DFT results

[PET-OMat-S (machine-learned potential)] cubic perovskite SnBaO3 (remark: without LO-TO splitting): highest zone-center phonon = 567 cm-1 [experiment: highest zone-centre phonon 723 cm⁻¹ (cubic perovskite, single crystal, LO3 mode, flux-grown, far-IR spectroscopy)]